First-principles data

DFT (PBEsol) run on P substituting for Al at the coincidence interface of NiAl(110) with Ta-terminated WC-type TaN(0001), one solute atom per 1.51 nm², matched at 13:20 surface cells, rotated by 16.1°, TaN strained by 1.5% and -0.6% (remark: not checked against measurements; an idealized interface, with no sites tried inside the TaN) finished: segregation energy from a substitutional site in bulk NiAl (negative if bound) (most stable site) = -1.55 eV
r2SCAN meta-GGA run on amorphous Ga2O3, Ga atom (bonded to 4 O; 2.57 Å from the defect) at interstitial H (charge -1; as H on metal; nearest metals Ga at 1.7 Å, Ga at 1.8 Å, Ga at 2.6 Å, Ga at 3.2 Å and Ga at 3.4 Å) (remark: such values missed their lab check; a learned potential made the glass; usually not the lowest form at this charge) finished: quadrupole coupling C_Q of ⁷¹Ga = -16.2 MHz, field-gradient asymmetry η = 0.47
HISS run on wurtzite gallium mononitride (P63mc, No. 186), gallium vacancy defect neighboring a nitrogen vacancy defect, spin-polarized, total moment 1 μB at charge state -1 and 0 μB at charge state -2 (remark: such barriers missed their lab check, and real ones can be far lower) finished: classical capture barrier from the configuration-coordinate curves (electron capture at charge -1) = 0.37 eV, Marcus capture barrier (electron capture at charge -1) = 0.41 eV, Marcus capture barrier (hole capture at charge -2) = 0.83 eV
PBE0-D3(BJ)//ωB97X-D3(BJ) run on gas-phase reaction MoH2Cp2 + HOSiH2OSiH2OH → MoH(OSiH2OSiH2OH)Cp2 + H2, second reactant: a molecular model of a pair of neighbouring silanols; surface modeled: silica (remark: not checked against measurements; a proton relay through the neighboring OH wasn't searched, and can be far lower) finished: activation enthalpy at 298 K (from separated reactants, singlet path) = 147.8 kJ/mol
r2SCAN on HSE06 geometries run on alpha-Al2O3 (R-3c), C on O's site, charge 0, spin 1, about C2 symmetry, nucleus: O with 4 Al at 1.85 to 1.98 Å, 2.72 Å from the atom with the most spin, mean of 2 alike finished: quadrupole coupling eQVzz/h of ¹⁷O = 2.44 MHz, net spin on the atom (in its Voronoi cell) = 0.033 electrons
r2SCAN meta-GGA run on ferroelectric orthorhombic hafnium(IV) oxide, gold-for-hafnium substitution finished: distance from the Au atom to its nearest neighbour, O (charge 0) = 2.02 Å, displacement of the Au atom from the lattice site (charge 0) = 0.26 Å, distance from the Au atom to its nearest neighbour, O (charge -1) = 2.00 Å, displacement of the Au atom from the lattice site (charge -1) = 0.25 Å, distance from the Au atom to its nearest neighbour, O (charge -2) = 2.08 Å, displacement of the Au atom from the lattice site (charge -2) = 0.26 Å
DFT (PBEsol) run on titanium disilicide (Fddd, No. 70), randomly distributed substitutional Si on Ti sites, 11.9 defects per 100 lattice sites, i.e. 36% of the Ti sublattice (remark: the lattice partly rebuilt itself on relaxing; a cell changed shape, which a film might not allow; not fully relaxed) finished: density of states at the Fermi level = 0.41 states/(eV atom)
optB86b-vdW on r2SCAN geometries run on tantalum(IV) carbide (Fm-3m, No. 225), lithium-for-tantalum substitution, chemical potentials bounded by the elemental phases or spontaneous vacancy formation, competing compounds not considered (remark: not checked against measurements; may not be converged with the cell's size) finished: solution energy (Ta-rich, Li from bulk Li) = 0.77 eV, solution energy (C-rich, Li from bulk Li) = 0.18 eV
a collision-limit estimate on ωB97M-V//PBE0-D3(BJ) run on gas-phase reaction SiCl2(PMe3) → SiCl2 + PMe3 (remark: not checked against measurements) finished: log10 of an upper bound on the high-pressure rate constant in s⁻¹ (200 °C) = 7.0, log10 of an upper bound on the high-pressure rate constant in s⁻¹ (300 °C) = 8.9, log10 of an upper bound on the high-pressure rate constant in s⁻¹ (400 °C) = 10.3
r2SCAN+rVV10 run on organosilicate glass (SiCOH) with CH3/Si = 2/3 (Si27C18O45H54 model), one CH4 molecule, at one supercell's bottleneck, with a closest H–H contact of 2.03 Å and its centre 1.69 Å from the nearest atom of the empty host (remark: the glass is a bond-switching model) finished: length of the hop over the barrier = 4.8 Å, largest net move of an atom of the glass in the hop over the barrier = 1.8 Å, barrier of that single hop from its shallower side (at coarser settings) = 0.60 eV, barrier of that single hop from its deeper side (at coarser settings) = 0.75 eV
rev-vdW-DF2//r2SCAN+rVV10 run on α-cristobalite SiO2(101) terminated by 4.9 non-geminal single silanol groups per nm², reaction O-Hf(OiPr)3* + H2O → O-Hf(OH)(OiPr)2* + iPrOH (co-reactant's ligand exchange; following O-H* + Hf(OiPr)4 → O-Hf(OiPr)3* + iPrOH; the grafted Hf is bonded to one O and one OH of the surface), surface cell area 1.63 nm² (remark: r2SCAN+rVV10 missed its lab check on barriers; the reference surface relaxed to a lower form) finished: activation barrier (from the adsorbed state) = 0.41 eV, transition-state energy (relative to the separated reactants) = -0.36 eV, reverse barrier (from the adsorbed products) = 0.24 eV, overall barrier (largest rise from any state to a later one, desorption included) = 0.93 eV
r2SCAN ΔSCF run on glassy InGaZnO4, O atom (neighbours Ga at 1.85 Å (which has 4 O), Ga at 1.89 Å (4 O), Zn at 1.93 Å (4 O)), pristine, quenched model 5 (remark: not checked against measurements; a learned potential made the glass) finished: core-level O 1s binding-energy shift (relative to its element's mean in the defect-free film) = 0.67 eV
DFT (PBEsol) run on rutile SnO2 (P42/mnm), interstitial In, in the lowest form on its migration path (remark: a rival form or path lies close; not checked against measurements) finished: lowest principal value of the elastic dipole (positive if it expands the crystal) (charge +3, Fermi level at the valence band top) = 12.1 eV, middle principal value of the elastic dipole (positive if it expands the crystal) (charge +3, Fermi level at the valence band top) = 17.8 eV, highest principal value of the elastic dipole (positive if it expands the crystal) (charge +3, Fermi level at the valence band top) = 25.7 eV
r2SCAN+rVV10 run on NH2/NH-terminated amorphous Si3N4 (4.3 NH2/nm², 4.3 NH/nm²), reaction N-[C6H12BO2]* + MoCl5 → N-MoCl4* + [C6H12BO2]Cl at a full inhibitor layer of pinacolborane (bound by HBpin + H* → BC6H12O2* + H2; 1.7 per nm²), 1.16 nm² surface unit cell (remark: one patch of a glass that a learned potential made; the slab has a lower form) finished: reacting B-Cl distance at the transition state = 1.87 Å, reacting Mo-N distance at the transition state = 2.05 Å, reacting B-N distance at the transition state = 1.95 Å, reacting Mo-Cl distance at the transition state = 4.09 Å
DD-PBE0 on HSE06 geometries run on zincite (zinc monoxide), gallium-for-zinc substitution neighboring a zinc vacancy defect, charge 0, spin 1/2, about C1 symmetry, nucleus: O with 3 Zn at 2.00 to 2.01 Å, with the most spin finished: isotropic ¹⁷O hyperfine coupling a = -52.7 MHz, axial ¹⁷O hyperfine coupling b (A∥ = a + 2b) = -124 MHz, quadrupole coupling eQVzz/h of ¹⁷O = -12.8 MHz, net spin on the atom (in its Voronoi cell) = 0.841 electrons
rev-vdW-DF2 run on HI–ScSi(010) adsorption system (scandium/silicon surface termination, Miller indices in the c < a < b setting) finished: shortest bond from adsorbate I to surface Sc = 3.15 Å, I-H bond length within the adsorbate = 1.73 Å
PBE0-D3(BJ)//ωB97X-D3(BJ) run on the gas-phase dissociative electron attachment e⁻ + Ti(SiH3)Cl3 → TiCl3 + SiH3⁻ (remark: not checked against measurements) finished: thermochemical threshold energy at 0 K = 0.30 eV
rev-vdW-DF2 run on an adlayer of atomic F on Al-terminated Al3Ti(110), 1.4 nm² cell (remark: the surface itself rearranges; lies above a mixture of thinner and denser layers in rev-vdW-DF2) finished: work function (6.4 per nm²) = 4.56 eV, mean Bader charge per adsorbate (6.4 per nm²) = -0.95 e, work function (8.6 per nm²) = 4.51 eV, mean Bader charge per adsorbate (8.6 per nm²) = -0.95 e, work function (10.7 per nm²) = 4.51 eV, mean Bader charge per adsorbate (10.7 per nm²) = -0.94 e
DFT (PBEsol) run on R3c-LiTaO3, 180° wall on (10-10), X wall, -1% biaxial strain perpendicular to the polar axis finished: wall width 2ξ of a tanh profile = 2.0 Å
optB88-vdW//rev-vdW-DF2 run on an adlayer of atomic O on Ni/Si-terminated NiSi(010) (axes b < a < c), 1.16 nm² cell (remark: not checked against measurements; the surface itself rearranges; at best metastable in rev-vdW-DF2; may be far too high, as forms that rebuild the surface were set aside) finished: mean formation energy per adsorbate (17.3 per nm², against O2(g)) = -3.28 eV
rev-vdW-DF2 run on HCHO* on Si-terminated t-WSi2(112) finished: zero-point energy change on adsorption = 0.11 eV, net Bader charge on the adsorbate = -1.39 e, work function change on adsorption (one adsorbate per 1.24 nm²) = -0.17 eV, highest harmonic wavenumber of the adsorbate = 2995 cm-1
DFT (PBEsol) run on Mo self-diffusion along the coincidence interface of Mo(110) with bcc Ta(110), surface cell ratio 9:8, misorientation 19.5°, Ta strain ε1 = 1.1%, ε2 = 1.1% (remark: the same calculation in r2SCAN missed its lab check; an idealized interface; metastable, as the host can rebuild around the defect; an atom of the conductor has entered the other material) finished: migration barrier of the Mo vacancy (along [-111]) = 2.63 eV, migration barrier of the Mo vacancy (along [1-12]) = 2.63 eV
rev-vdW-DF2 on r2SCAN+rVV10 geometries run on one Mo atom on free-standing monolayer 1H-MoTe2 with one Mo vacancy (remark: not checked against measurements; leaving the opening costs more) finished: barrier to pass through the sheet from its deepest site = 7.39 eV
ωB97X-D3(BJ) run on gaseous CH2SH⁻, singlet, anion of: sulfanylmethyl radical finished: zero-point energy = 0.854 eV, lowest harmonic wavenumber = 547 cm-1, highest harmonic wavenumber = 3083 cm-1